pristine NiAl(110), surface Al atom (bonded to 6 Ni and 2 Al, and to N of the adsorbate; 0.3 Å above the adsorbate-free surface's top heavy atom; one of 2 alike) beside intact adsorbed SiMe2(NMe2)2, coverage 1.08 per nm²; RPBE ΔSCF on r2SCAN+rVV10 geometries (remark: its lab check passed, but had no case like this); core-level Al 2p3/2 binding-energy shift (relative to the substrate's own line) 0.26 eV
non-crystalline SiO2 with 4.1 surface OH groups per square nanometer, reaction O-H* + Hf(NMe2)4 → O-Hf(NMe2)3* + HNMe2 (Hf(NMe2)4 = tetrakis(dimethylamido)hafnium) at a full inhibitor layer of (3-aminopropyl)triethoxysilane (bound by APTES + H* → SiC7H18NO2* + C2H6O; 1.4 per nm²), 1.45 nm² cell, gas at 10 Pa; transition-state theory on r2SCAN+rVV10 (remark: not checked against measurements; from a constrained structure, not a true saddle; one patch of a glass that a learned potential made; the slab has a lower form; with estimated vibrations); log10 of the net rate per site in s⁻¹, ignoring competing reactions (150 °C) 1.7; log10 of the net rate per site in s⁻¹, ignoring competing reactions (250 °C) 0.8; log10 of the net rate per site in s⁻¹, ignoring competing reactions (350 °C) 0.3
antipolar o-HfO2 (Pbca) with 6.25% of cation sites occupied by La and 3.12% by Mo, stress-free, one quasi-random Hf29La2MoO64 cell; HSE06 on r2SCAN+rVV10 geometries (remark: not checked against measurements); computed band gap (counting any defect levels) 3.11 eV
Ruddlesden–Popper (RP) compound Ba4Hf3O10, stress-free, space group I4/mmm, the ideal Ruddlesden-Popper cell's axes a ≤ b, single domain at 0 K and fixed strain; r2SCAN+rVV10 with PBEsol's Born charges and ε∞ (remark: not checked against measurements); permittivity between fields of ±1 MV/cm (along b) 32.2; polarization induced by 1 MV/cm (along b) 2.76 μC/cm²; energy density stored at 1 MV/cm (along b) 1.37 J/cm³